Computed values

## a-InGaZnO$_{4}$ (low density, 5.53 g/cc), O atom (neighbours Ga at 1.83 Å (which has 4 O), Ga at 1.90 Å (5 O), Zn at 1.97 Å (4 O)), defect-free quenched configuration #4, spectral broadening 1 eV, measured ZnO peak used as the energy calibration standard
r2SCAN with half a core hole results
remark: not checked against measurements; a learned potential made the glass
peak cross-section of the O K-edge absorption (1st of 3 peaks): 1.18 Mb
peak cross-section of the O K-edge absorption (2nd of 3 peaks): 1.15 Mb
peak cross-section of the O K-edge absorption (3rd of 3 peaks): 0.80 Mb